DFT results

Be₈OSe₇ (P3m1, no. 156); r2SCAN meta-GGA; strong optical absorption onset E_onset at 10 μm⁻¹: 4.798 eV; reflectance at 589 nm: 18.41 %; n at 589 nm: 2.503; optical constant k at λ = 589 nm: 0.000; n at 193 nm: 3.655; optical constant k at λ = 193 nm: 1.996
GaPd₂Y (001) surface (Pnma, no. 62), slab thickness = 8.3 Å; r2SCAN meta-GGA; density of states within about 0.2 eV of the Fermi energy: 0.490 states/eV per atom
Co₅Cu₁₀Ni (Amm2, no. 38); r2SCAN meta-GGA; density of states within about 0.4 eV of the Fermi energy: 0.651 states/eV per atom; spin polarisation near the Fermi level: -57.57 %; maximum spin magnetic moment on a single atom: 1.954 Bohr magnetons; ΔE_mix vs. Fmmm Ni₃Cu₅ and Fmmm Co₃Cu₅: 8.537 meV/atom
AlAsB₂P₂ (C2, no. 5); r2SCAN meta-GGA; calculated Eg (direct): 0.962 eV
O₂Ta (010) surface (P2₁/c, no. 14), slab thickness = 7.2 Å; r2SCAN+D3(BJ)-ATM; electron affinity: 3.80 eV
EuGe₃Pt (100) surface (I4mm, no. 107), slab thickness = 4.4 Å; HSE06 hybrid DFT; magnetic moment: 1.46 μ_B/atom
Ta₈Ti (100) surface (I4/mmm, no. 139), slab thickness = 9.8 Å; HSEsol; work function φ: 3.80 eV
C₅Si₂TiW₂ (P3m1, no. 156); OFR2; density of states within about 0.4 eV of the Fermi energy: 0.426 states/eV per atom
GeSbTe₃ (R3̄, no. 148), atomically thin sheet, thickness 1 layer; r2SCAN+D3(BJ)-ATM; cleavage energy Ecl: 0.25 J/m²
CuAl6 (I4/mmm); r2SCAN meta-GGA; lattice constant a: 2.821 Å; cell parameter along the c axis: 26.57 Å; density ρ: 3.541 g/cm3; mean nearest-neighbor separation: 2.715 Å; minimum atomic pair distance r_min: 2.591 Å
CN₃Ti₃V (R3m, no. 160); r2SCAN-L; density of states within about 0.4 eV of the Fermi energy: 0.451 states/eV per atom
HgP2 (P-3m1); HSEsol; density of states within about 0.4 eV of the Fermi energy: 0.019 states/eV per atom
GeNbSi₃W (P4mm, no. 99), neutral N at an interstitial site, 24-atom cell, chemical potentials of the pure elements; HSE06 hybrid DFT (remark: doubtful: it includes the strain energy of another functional's geometry); formation enthalpy: 2.92 eV
Ba₈Pt₃Rh (R3̄m, no. 166), neutral native Ba interstitial, cell size N_atoms = 24; DFT (PBEsol); density of states within about 0.4 eV of the Fermi energy: 0.731 states/eV per atom
CaGe₂P₂ (R3̄m, no. 166), atomically thin sheet, 2L; r2SCAN+rVV10; cleavage energy Ecl: 0.76 J/m²
Cu₅Ni₇ (Pmm2, no. 25), Al-on-Ni substitution (site 3 of 5), site fraction 1/21; r2SCAN+rVV10; density of states within about 0.4 eV of the Fermi energy: 0.858 states/eV per atom; spin polarisation near the Fermi level: -56.82 %; total spin magnetic moment of the cell: 10.36 Bohr magnetons; maximum spin magnetic moment on a single atom: 0.697 Bohr magnetons